Simulation summary

formula & symmetry & method & result \\
\hline
monoclinic SbAsO$_{4}$ & P2$_{1}$/m & r2SCAN & electron density-of-states effective mass 2.98 mₑ; lightest principal electron mass 0.52 mₑ; maximum directional electron effective mass 2.63 mₑ; interband spacing to the next-higher band at the electron band edge 0.03 eV; hole DOS mass 2.52 mₑ; smallest principal effective mass of holes 0.46 mₑ \\
rhombohedral Ba$_{2}$TaSbO$_{6}$ & R3 & r2SCAN & electron density-of-states effective mass 1.31 mₑ; lightest principal electron mass 1.08 mₑ; maximum directional electron effective mass 1.56 mₑ; interband spacing to the next-higher band at the electron band edge 0.35 eV; hole DOS mass 0.78 mₑ; smallest principal effective mass of holes 0.71 mₑ \\
α-RuP4 & P21/c & r2SCAN & electron density-of-states effective mass 3.07 mₑ; lightest principal electron mass 0.50 mₑ; maximum directional electron effective mass 2.52 mₑ; interband spacing to the next-higher band at the electron band edge 1.25 eV; hole DOS mass 1.65 mₑ; smallest principal effective mass of holes 0.41 mₑ \\
α-ZrNCl & Pmmn & r2SCAN & electron density-of-states effective mass 1.57 mₑ; lightest principal electron mass 0.36 mₑ; interband spacing to the next-higher band at the electron band edge 1.23 eV; hole DOS mass 1.54 mₑ; smallest principal effective mass of holes 0.38 mₑ; splitting between the top two valence bands at the VBM 0.99 eV \\
Tl2MgHfSe4 & C2/c & r2SCAN+rVV10 & electron density-of-states effective mass 1.37 mₑ; lightest principal electron mass 0.70 mₑ; maximum directional electron effective mass 1.14 mₑ; interband spacing to the next-higher band at the electron band edge 0.39 eV; hole DOS mass 0.34 mₑ; smallest principal effective mass of holes 0.13 mₑ \\
tetragonal Ba$_{2}$FeTaO$_{6}$ & P4/mmm & r2SCAN & electron density-of-states effective mass 1.34 mₑ; lightest principal electron mass 0.31 mₑ; interband spacing to the next-higher band at the electron band edge 0.51 eV; hole DOS mass 2.84 mₑ; smallest principal effective mass of holes 0.47 mₑ; splitting between the top two valence bands at the VBM 1.05 eV \\
monoclinic AgCrGeS$_{4}$ & P2/m & r2SCAN & electron density-of-states effective mass 1.14 mₑ; lightest principal electron mass 0.70 mₑ; maximum directional electron effective mass 3.64 mₑ; interband spacing to the next-higher band at the electron band edge 1.26 eV; hole DOS mass 0.61 mₑ; smallest principal effective mass of holes 0.23 mₑ \\
tetragonal HgIBr & P4$_{2}$mc & r2SCAN+D4 & electron density-of-states effective mass 0.25 mₑ; closest approach in energy of the next band to the lowest conduction band in the vicinity of the CBM 1.22 eV; lightest principal electron mass 0.24 mₑ; maximum directional electron effective mass 0.28 mₑ; interband spacing to the next-higher band at the electron band edge 1.36 eV; hole DOS mass 2.73 mₑ \\
cubic Ac$_{2}$CoFeO$_{6}$ & Fm-3m & r2SCAN+U & electron density-of-states effective mass 3.57 mₑ; closest approach in energy of the next band to the lowest conduction band in the vicinity of the CBM 0.18 eV; lightest principal electron mass 1.15 mₑ; maximum directional electron effective mass 1.15 mₑ; interband spacing to the next-higher band at the electron band edge 0.35 eV; hole DOS mass 7.45 mₑ \\
LiAl7Si2N10 & P21 & r2SCAN & electron density-of-states effective mass 0.35 mₑ; lightest principal electron mass 0.35 mₑ; maximum directional electron effective mass 0.38 mₑ; interband spacing to the next-higher band at the electron band edge 1.12 eV; hole DOS mass 5.97 mₑ; smallest principal effective mass of holes 1.70 mₑ \\
orthorhombic PbI$_{2}$ & Pnma & r2SCAN+rVV10 & electron density-of-states effective mass 1.59 mₑ; lightest principal electron mass 0.38 mₑ; maximum directional electron effective mass 0.60 mₑ; interband spacing to the next-higher band at the electron band edge 0.29 eV; hole DOS mass 4.63 mₑ; smallest principal effective mass of holes 1.56 mₑ \\
rhombohedral TiGeO$_{3}$ & R-3 & r2SCAN+rVV10 & electron density-of-states effective mass 7.35 mₑ; lightest principal electron mass 1.88 mₑ; maximum directional electron effective mass 2.39 mₑ; interband spacing to the next-higher band at the electron band edge 0.44 eV; hole DOS mass 0.62 mₑ; smallest principal effective mass of holes 0.54 mₑ \\
monoclinic RbAuI$_{3}$ & C2/m & r2SCAN+rVV10 & electron density-of-states effective mass 1.10 mₑ; lightest principal electron mass 0.11 mₑ; interband spacing to the next-higher band at the electron band edge 2.72 eV; hole DOS mass 1.03 mₑ; smallest principal effective mass of holes 0.25 mₑ; hole effective mass in the heaviest direction 3.09 mₑ \\
chalcopyrite AgFeSe$_{2}$ & - & r2SCAN & electron density-of-states effective mass 1.63 mₑ; lightest principal electron mass 1.19 mₑ; maximum directional electron effective mass 1.98 mₑ; interband spacing to the next-higher band at the electron band edge 0.18 eV; hole DOS mass 1.23 mₑ; smallest principal effective mass of holes 0.74 mₑ \\
monoclinic ZnGeSbP & Cc & r2SCAN+rVV10 & electron density-of-states effective mass 0.51 mₑ; lightest principal electron mass 0.16 mₑ; maximum directional electron effective mass 0.28 mₑ; interband spacing to the next-higher band at the electron band edge 0.05 eV; hole DOS mass 0.32 mₑ; smallest principal effective mass of holes 0.18 mₑ \\
trigonal NaMnCrBr$_{6}$ & P312 & r2SCAN+U+rVV10 & electron density-of-states effective mass 2.30 mₑ; closest approach in energy of the next band to the lowest conduction band in the vicinity of the CBM 0.16 eV; lightest principal electron mass 0.93 mₑ; maximum directional electron effective mass 1.93 mₑ; interband spacing to the next-higher band at the electron band edge 0.17 eV; hole DOS mass 4.89 mₑ \\